Simulation summary

NbAs in P-6m2 / r2SCAN+rVV10 / formation energy -0.8 eV/atom